DFT results

monoclinic HfO2, Sn_Hf–Ca_Hf center, charge -1, spin 1/2, about C1 symmetry, nucleus: O with 1 O at 2.16 Å and 3 Hf at 2.16 to 2.18 Å, 2.16 Å from the atom with the most spin
functional: DD-PBE0 on HSE06 geometries
remark: this charge is never the stable one
isotropic ¹⁷O hyperfine constant A_iso: -66.9 MHz
electron–nuclear dipolar coupling constant T for ¹⁷O (A∥ = A_iso + 2T): -79.2 MHz
nuclear quadrupole coupling constant of ¹⁷O: -7.57 MHz
net spin within the atom's Voronoi cell: 0.485 electrons

a shorted capacitor of polar (Pca21) Hf0.5Zr0.5O2 (111) between Pt(111) electrodes, 6 cation planes thick, ordered alloy, fcc Pt strained to fit the film, abrupt single-domain model, polarization counted from cubic fluorite, with 1/2 O removed and 1/2 N added for each outermost cation at its top interface, polarized away from the top interface, planes counted from the interface that the polarization points away from
functional: r2SCAN+rVV10
remark: not checked against measurements
out-of-plane polar cation–anion displacement δ_z in cation plane 2: 0.17 angstrom
out-of-plane polar cation–anion displacement δ_z in cation plane 3: 0.18 angstrom
out-of-plane polar cation–anion displacement δ_z in cation plane 4: 0.18 angstrom
out-of-plane polar cation–anion displacement δ_z in cation plane 5: 0.18 angstrom
out-of-plane polar cation–anion displacement δ_z in cation plane 6: 0.24 angstrom

a-Ga-Zn-O (cation ratio Ga:Zn = 5:1), Ga atom (bonded to 3 O and 1 H; to 4 O without the defect; 1.69 Å from the defect) at an O vacancy holding one H (charge +1; as H on metal; the missing O was bonded to 3 Ga; nearest metals Ga at 1.7 Å, Ga at 1.8 Å, Ga at 2.6 Å, Ga at 3.3 Å and Ga at 3.4 Å)
functional: DFT-r2SCAN
remark: such values missed their lab check; a learned potential made the glass; includes a lasting rearrangement of the glass
⁷¹Ga QCC (C_Q): -21.8 MHz
EFG tensor asymmetry: 0.87

rutile SnO2 [P42/mnm], Ga on Sn's site next to Sb on Sn's site, charge +1, spin 1/2, about Cs symmetry, nucleus: Sn with 6 O at 2.03 to 2.21 Å, 2.21 Å from the atom with the most spin
functional: PBEsol on HSE06 geometries
net spin within the atom's Voronoi cell: -0.005 electrons

a-Ga-Zn-O (cation ratio Ga:Zn = 2:1), O atom (bonded to 1 Ga and 2 Zn; 3.26 Å from the defect) at interstitial H (charge +1; as a hydroxyl; nearest metals Ga at 2.2 Å, Ga at 2.4 Å, Ga at 2.6 Å, Ga at 3.1 Å and Zn at 3.3 Å)
functional: DFT-r2SCAN
remark: not checked against measurements; a learned potential made the glass; without the cell's charged background, about 0.2 eV higher per unit of positive charge; with the core hole its sign may differ
initial-state chemical shift of the O 1s binding energy from its mean in the defect-free film: -0.82 eV
change in the atom's initial-state O 1s binding energy on introducing the defect: -0.04 eV

otherwise clean (10-10)-oriented InN surface, reaction In(CH3)3(g) + NH2* → NH(In(CH3)2)* + CH4(g) (exchange with a surface group; the two bonds swap partners) at a surface In atom, N-H at a neighbouring site, 1.61 nm² periodic surface cell
functional: transition-state theory on RPBE//r2SCAN+rVV10
remark: not checked against measurements; other bonds change too; the surface rearranged as it relaxed
log10 of the rate in s⁻¹ per unoccupied site for gas-phase reactant at 1 Torr crossing the barrier at 400 °C: -5.9
log10 of the rate in s⁻¹ per unoccupied site for gas-phase reactant at 1 Torr crossing the barrier at 550 °C: -4.9
log10 of the rate in s⁻¹ per unoccupied site for gas-phase reactant at 1 Torr crossing the barrier at 700 °C: -4.1

Mo3Si [Pm-3n], Re on Si's site
functional: DFT-r2SCAN
remark: not checked against measurements
solution energy of Re relative to bulk Re and bulk Si: 2.03 eV

hexagonal La2O3 [P-3m1], Sn_La defect, charge -2, spin 1/2, about C1 symmetry, nucleus: O with 5 La at 2.40 to 2.83 Å, 3.41 Å from the atom with the most spin
functional: DD-PBE0 on HSE06 geometries
remark: this charge is never the stable one
isotropic ¹⁷O hyperfine constant A_iso: -8.19 MHz
electron–nuclear dipolar coupling constant T for ¹⁷O (A∥ = A_iso + 2T): -2.16 MHz
nuclear quadrupole coupling constant of ¹⁷O: 1.43 MHz
net spin within the atom's Voronoi cell: 0.021 electrons

TS for gas-phase activation of GeH4 by RhCl(CO)2 via oxidative addition to form RhH(GeH3)Cl(CO)2, spin multiplicity 1, reaction step 2/2
functional: ωB97X-D3(BJ)
distance between the Ge and H atoms whose bond is broken in the reaction: 1.99 angstrom
Ge-H MBO (bond broken on reaction): 0.24
Rh–Ge distance (bond formed in the reaction): 2.42 angstrom
Mayer bond index of the Rh-Ge bond that the reaction creates: 0.71
Rh–H distance (bond formed in the reaction): 1.60 angstrom
Mayer bond index of the Rh-H bond that the reaction creates: 0.69

the transition state of the gas-phase protolysis Mo(OH)2Cl3 + H2O → Mo(OH)3Cl2 + HCl, doublet path
functional: ωB97X-D3(BJ)
length of the Mo-Cl bond being cleaved: 2.84 angstrom
order of the breaking molybdenum-chlorine bond from Mayer analysis: 0.40
length of the H-O bond being cleaved: 1.42 angstrom
order of the breaking hydrogen-oxygen bond from Mayer analysis: 0.23
distance between the Mo and O atoms of the bond being made: 1.98 angstrom
Mayer bond order (MBO) of the Mo–O bond being formed: 0.80

gas-phase reaction of HfI4 with HN(CH3)2 to form Hf(N(CH3)2)I3 by proton transfer and HI elimination
functional: r2SCAN-D4//ωB97X-D3(BJ)
remark: the same calculation in ωB97M-V missed its lab check on activation energies
enthalpic barrier at 298 K from infinitely separated reactants along the singlet reaction path: 43.6 kJ mol⁻¹

first transition state in the aqueous oxidation of the Si-Si bond of Si(SiH3)F2-SiH3 (a cluster model of silicon) by H2O2, 4 further explicit waters, etchant at 1 mol/L, multistep oxidation; at this point: Si-O forms and H transfer
functional: B3LYP-D4/C-PCM
Si–Si(leaving group) distance: 2.363 angstrom
imag. freq. (abs. value): 435 cm⁻¹
internuclear distance of the nascent Si–O bond: 1.961 angstrom
angle between the forming bond and the leaving-group bond: 87 °